DFT (PBEsol) gives monoclinic Y₄ScGa₃C₄O₄ in Pm a m_h* (harmonic average over directions) of 0.576 m₀ and a mixing enthalpy with respect to R3̄m YScCO and R3̄m YGaCO of 10.87 meV/atom.
r2SCAN+SOC predicts that a boron substitutional on carbon (next to 3 Nb and 3 W) in trigonal tantalum niobium tungsten carbide (Ta₃Nb₃W₂C₄) in P3m1 (1 of 16 replaced) has an electronic density of states near the Fermi level (within about 0.4 eV) of 0.349 states/eV per atom.
r2SCAN meta-GGA gives the (001) surface of tetragonal Nb-W compound Nb₂W in I4/mmm (film thickness 19.4 Å) a work function Φ of 3.9 eV.
HSE06 hybrid DFT predicts that the (112̄0) surface of trigonal Lu₂O₂Se in P3̄m1 (film thickness 5.6 Å) has a calculated energy gap of 2.5 eV.
DFT (PBEsol) predicts that the (100) surface of orthorhombic InGa₄PAs₄ in Imm2 (film thickness 8.1 Å) has a γ_surf of 0.7 J/m^2.
DFT (PBEsol) gives a sodium substitutional on lithium (9-fold site) in monoclinic lithium phosphide (LiP) in P2₁/c (1 of 32 replaced) a calculated largest spacing between adjacent energy levels near the Fermi level of 0.715 eV and a calculated gap between the highest occupied and lowest unoccupied levels of 0.715 eV.
HSE06 hybrid DFT predicts that the (100) surface of tetragonal Ba₂CaReO₆ (film thickness 8.8 Å) (remark: doubtful: it includes the strain energy of another functional's geometry) has a γ_surf of 0.9 J/m^2.
DFT (PBEsol) predicts that Pb substituting for Sn in L12 Pd3Sn in Pm-3m (1 in 8) has a substitution energy of 1.0 eV.
HSE06 hybrid DFT gives the (100) surface of tetragonal barium manganese germanide (BaMn₂Ge₂) in I4/mmm (film thickness 6.0 Å) a calculated energy gap of 0.0 eV.
SevenNet-l3i5 (machine-learned potential) gives tetragonal Ta-W-Mo compound Ta₅WMo₄ in P4/mmm a ΔE_f of -0.2 eV per atom.
optB88-vdW predicts that Ta2PdS6 in C2/m has an electronic density of states near the Fermi level (within about 0.4 eV) of 0.133 states/eV per atom.
vdW-DF2 gives monoclinic CuAg₂InP₂O₈ in C2/m a calculated energy gap of 1.1 eV.